{"formula": "CuIn2Se2S2", "sg": "C2", "xc": "r2SCAN+rVV10", "elastic constant (C46) [GPa]": 0.7}
{"formula": "manganese antimonide", "sg": "Pmma", "xc": "r2SCAN meta-GGA", "elastic constant (C11) [GPa]": 116, "elastic constant (C12) [GPa]": 18.0, "elastic constant (C13) [GPa]": 21.4, "elastic constant (C22) [GPa]": 80.6, "elastic constant (C23) [GPa]": 33.5, "elastic constant (C33) [GPa]": 60.2}
{"formula": "Mo2Co3Rh3", "sg": "Pm", "xc": "r2SCAN meta-GGA", "elastic constant (C46) [GPa]": 1.8}
{"formula": "La5InSe4", "sg": "I4/m", "xc": "r2SCAN+rVV10", "elastic constant (C16) [GPa]": 24.9}